DFT results

* L10 FePt [P4/mmm], +1% uniaxial strain along [100]: hybrid DFT (HSE06) calculated band gap 0.00 eV